Computed values

With DFT-r2SCAN, we obtain for orthorhombic Ag5CaIn2 in Immm, no. 71 a CIELAB lightness L* of 90, a redness (a*) of -1, a CIELAB b* of 12 and a C*_ab of 12.

Calculations on Y3ScRh8 in R3m with DFT-r2SCAN yield an absorptive part of the interband relative permittivity at 3 eV of 12 and an absorptive part of the interband relative permittivity at 5 eV of 7.9.

With DFT-r2SCAN, we obtain for cubic Eu3Ni6Si2 in Im-3m, no. 229 (remark: metallic, and in good metals electrons carry most of the heat) a B/G of 1.84, a longitudinal speed of sound of 4.50 km s⁻¹, a transverse sound velocity of 2.53 km s⁻¹, a Debye velocity of 2.81 km s⁻¹, a T_Debye of 334 K and a minimum lattice contribution to the thermal conductivity of 0.85 W m-1 K-1.

Calculations on hexagonal GeLaPd in P-6m2, no. 187 with DFT-r2SCAN yield a Pd quadrupolar coupling magnitude of 316 MHz, a highest NQR transition frequency for Pd of 94.8 MHz, a principal EFG component V_zz at the Ge site of 8.95 ×10²¹ V/m², an electric field gradient asymmetry η at the germanium nucleus of 0.00, a Ge quadrupolar coupling magnitude of 42.4 MHz and a highest NQR transition frequency for Ge of 7.07 MHz.

Calculations on orthorhombic GaPr2 in Pnma, no. 62 with DFT-r2SCAN yield a 11 component of the elastic stiffness tensor in Voigt notation of 65.0 GPa, a 12 component of the elastic stiffness tensor in Voigt notation of 34.5 GPa, a 13 component of the elastic stiffness tensor in Voigt notation of 34.5 GPa, a 22 component of the elastic stiffness tensor in Voigt notation of 76.8 GPa, a 23 component of the elastic stiffness tensor in Voigt notation of 39.1 GPa and a 33 component of the elastic stiffness tensor in Voigt notation of 66.8 GPa.

With r2SCAN shifted to the HSE06 gap, we obtain for K3EuGe3O8(OH)2 in Pnma a refractive index n_a at 589 nm of 1.61, a n_b(589 nm) of 1.56 and a refractive index n in the crystallographic c direction at λ = 589 nm of 1.59.

With r2SCAN+rVV10, we obtain for rhombohedral BaInRhSr in R3m, no. 160 (remark: elastically unstable) a 11 component of the elastic stiffness tensor in Voigt notation of 42.3 GPa, a 12 component of the elastic stiffness tensor in Voigt notation of 46.0 GPa, a 13 component of the elastic stiffness tensor in Voigt notation of 9.7 GPa, a 33 component of the elastic stiffness tensor in Voigt notation of 21.4 GPa, a 44 component of the elastic stiffness tensor in Voigt notation of 3.8 GPa and a 14 component of the elastic stiffness tensor in Voigt notation of 1.8 GPa.

Calculations on tetragonal Ir4NiW5 in P4/mmm, no. 123 with DFT-r2SCAN yield a volume-normalised absorption cross-section of a small spherical particle in water over 400–700 nm of 9.2 μm²/μm³ and a volume-normalised absorption cross-section of a small spherical particle in water over 700–1350 nm of 4.2 μm²/μm³.